Within r2SCAN, AgCuCdSnS4 (I-4) is found to have an enthalpy of formation of -0.51 eV per atom.
Within TASK, Be1 Te2 Zn1 (P4̄m2) (uniaxial strain ∥ [110]: -0.8%) is found to have a calculated band gap of 2.61 eV.
Within r2SCAN, Co4 Cu1 Lu5 (P4/mmm) is found to have an average DOS within approximately ±0.2 eV of the Fermi level of 0.473 states/eV per atom, a near-E_F spin polarization of 7.37 % and a maximum site-projected spin moment of 1.233 μB.
Mg4 S4 Se1 Zn1 (R3m) was studied in r2SCAN, where its m_e* equals 0.22 m_0.
Ge1 Ir4 Si1 (P4/mmm) (lattice fixed to that of Ni₄GeSi) was studied in HSE06 (remark: without LO-TO splitting), where its highest-frequency Γ mode without LO–TO splitting equals 543 cm^-1.
Ag2 Cd1 Se1 Si1 Te3 (Cm) (-2.4% equibiaxial strain in (100)) was studied in r2SCAN, where its E(ε) − E(0) equals 7.796 meV/atom and its average in-plane stress (tensile positive) equals -1.699 GPa.
Within PBEsol, C2 Cs1 O2 (C2/m) (uniaxial strain ∥ [010]: +2.4%) is found to have an ε_s of 6.7.
Within RPA@r2SCAN, Ag1 As1 Ca1 O4 (Cmcm) is found to have an enthalpy of formation of -1.92 eV per atom.